First-principles data

Formula	Symmetry	Case	Method	Remark	Result
AlMe3 adsorbed on α-cristobalite SiO2(101) with 4.9 OCH3 per nm²	-	coverage 0.61 per nm², reacted: split into AlC2H6 (on O) and C2H6 (with CH3 from the surface, unbound), 1 Al-C bond opened	RPBE-D3//r2SCAN+rVV10	not checked against measurements; counts from the monomer, though the vapour can be largely dimers; other products may be lower	reactive adsorption energy E_ads vs. gas-phase adsorbate (more negative = stronger binding) -2.98 eV
low-density a-InGaZnO4 model with ρ = 5.24 g·cm⁻³	-	O atom (bonded to 1 In, 1 Ga and 1 Zn; 2.75 Å from the defect) at an O vacancy holding one H (charge -1; as H on metal; the missing O was bonded to 2 In, 1 Ga and 1 Zn; nearest metals Zn at 1.8 Å, Ga at 1.9 Å, In at 2.0 Å, In at 2.6 Å and In at 3.8 Å)	HSE06 on r2SCAN geometries	such values missed their lab check; a learned potential made the glass; it may ionize in a larger cell; metals trap two of the electrons, and in HSE06 such forms are almost never as stable as charge +1	¹⁷O NMR quadrupolar coupling parameter C_Q 4.71 MHz
copper	Fm-3m	vacancy-mediated migration of sodium, substitutional on the Cu site, paired with V_Cu	DFT (r2SCAN)	this method missed its lab check on differences between solutes	intrinsic diffusion activation energy (equilibrium vacancies) 1.61 eV; extrinsic diffusion activation energy (fixed vacancy concentration) 0.45 eV
clean Si(001)-2×1	-	band of the Si-P stretch of PH2 bonded to Si (mixed with the motion of the slab's own bonds; one mode per cell) at the reacting site after the step PH3(g) → PH2* + H* (at the two atoms of one dimer (bare Si and bare Ge)), 2.4 nm² cell	rev-vdW-DF2	the product may have lower forms	harmonic normal-mode frequency 447 cm^-1
monoclinic hafnium dioxide	-	tungsten incorporated on the hafnium sublattice, M_tot = 1 μ_B at q = +1, M_tot = 2 μ_B at q = 0	DD-r2SCAN	such barriers missed their lab check, and real ones can be far lower	ΔE_b for electron capture, q = +1 (classical, from potential energy curves along the configuration coordinate) 0.77 eV; Marcus-theory energy barrier to electron capture, initial charge +1 0.78 eV
gaseous InMe2	-	-	ωB97M-V//PBE0-D3(BJ)	-	ground-state multiplicity 2
bare Ru(0001) slab	-	reaction HfI4 → HfI3* + I* at a full inhibitor layer of aniline (bound by aniline → C6H6N* + ½ H2; 1.9 per nm²), less one molecule per cell,, surface cell area 1.57 nm², p = 10 Pa	transition-state theory on optB88-vdW//r2SCAN+rVV10	not checked against measurements; other bonds change too; the product can fall back, so it assumes a further step that takes 1 s; with estimated vibrations	log10 of the net turnover frequency in s⁻¹ at 150 °C, neglecting competing reactions 0.4; log10 of the net turnover frequency in s⁻¹ at 250 °C, neglecting competing reactions 0.5; log10 of the net turnover frequency in s⁻¹ at 350 °C, neglecting competing reactions 0.5
bare W(110) slab	-	reaction C2F3O* → CF3* + CO* at a full inhibitor layer of CF3COOH (bound by CF3COOH → C2OF3* + O* + ½ H2; 3.4 per nm²), 1.48 nm² surface unit cell	transition-state theory on optB88-vdW//r2SCAN+rVV10	r2SCAN+rVV10 missed its lab check on layers' densities and losses; faster ways of decomposing weren't searched; the product can fall back, so it assumes a further step that takes 1 s; the products may lie far above their lowest places	log10 of the net turnover frequency in s⁻¹ at 150 °C, neglecting competing reactions -13.1; log10 of the net turnover frequency in s⁻¹ at 250 °C, neglecting competing reactions -10.6; log10 of the net turnover frequency in s⁻¹ at 350 °C, neglecting competing reactions -8.9; log10 of the net turnover frequency in s⁻¹ at 450 °C, neglecting competing reactions -7.7
freestanding (11-20)-oriented α-Al2O3 (corundum structure, R-3c) film 6 cation layers thick	-	ε_∥ = -2% (biaxial), both faces clean, (hkl) in the 4.8 × 4.8 × 13.0 Å setting	r2SCAN+rVV10	not checked against measurements	surface energy (mean of both faces, relative to the equally strained crystal) 2.52 J m⁻²; energy relative to the bulk α (corundum, R-3c) phase without strain 477.5 meV per cation; energy of the equally strained crystal that it was cut from relative to the bulk α (corundum, R-3c) phase without strain 30.4 meV per cation; absolute difference in E_vac between the top and bottom surfaces 0.00 eV
Si–O bond cleavage in Si(OH)3-OTi(OH)3 (titanium silicate cluster model) by OH⁻ in aqueous solution	-	3 extra explicit H2O, [etchant] = 1 M, associative pathway	B3LYP-D4/C-PCM	this method missed its lab check; the metal has fewer neighbors than in many solids, so may react far more easily than its film; the metal may hold too few waters; forms with a further bridge, which can be much lower, were left out	ΔG(lower → upper point) at T = 25 °C using the barrier-determining pair from ωB97M-V 88.8 kJ mol⁻¹
TiN (100), bare	-	(2,4-dimethylpentadienyl)(ethylcyclopentadienyl)ruthenium adsorbed on a full inhibitor layer of 3-hexyne (bound by hexyne → C6H9* + ½ H2; 2.8 per nm²), 1.78 nm² surface unit cell	transition-state theory on optB88-vdW//r2SCAN+rVV10	not checked against measurements; with estimated vibrations	activation energy of non-dissociative desorption at 250 °C (Arrhenius) 0.93 eV; log10(k_des/s⁻¹) for molecular desorption at 150 °C 7.7; log10(k_des/s⁻¹) for molecular desorption at 250 °C 9.9; log10(k_des/s⁻¹) for molecular desorption at 350 °C 11.3
Y(Hf) substitutional point defect at the 180° domain wall with (010) wall plane in FE orthorhombic Pca2_1 Hf0.5Zr0.5O2	-	opposite sign of tetragonal distortion in the two domains, no polar-layer offset, local Pbca structure, cations layered along [001], defect of charge -1 at fractional coordinates (0, 0, 0) of the paraelectric parent, wall area 53 Å² per defect	r2SCAN+rVV10	-	shortest bond distance around Y at the energetically preferred domain-wall site 2.17 Å; AIM charge of Y (Bader partitioning) at its optimal site at the domain wall 2.24 e; distance from Y to its nearest bonded neighbor in the preferred domain 2.16 Å; Bader charge on Y in the energetically favored domain 2.24 e
amorphous In-Ga-Zn oxide (In:Ga:Zn = 1:1:2)	-	10 O atoms (those within 4 Å of the defect) at interstitial H (charge -1; as H on metal; nearest metals Zn at 1.7 Å, In at 2.1 Å, Zn at 2.3 Å, Ga at 2.6 Å and In at 3.2 Å)	DFT (r2SCAN)	not checked against measurements; a learned potential made the glass; usually not the lowest form at this charge; without the cell's charged background, about 0.2 eV higher per unit of positive charge	average initial-state O 1s core-level binding energy shift relative to the same atoms in the defect-free structure -0.21 eV
CCHCHCCCHO* → CCHCHCCCO* + H* on Ir(211)	-	-	rev-vdW-DF2	-	C-H separation at the saddle point for the dissociating bond 1.67 Å; rigid-slab imaginary frequency at the first-order saddle point, given as a positive number 640 cm^-1; transition-state net Bader charge of the adsorbate -0.73 e; zero-point energy correction to the forward activation energy -0.17 eV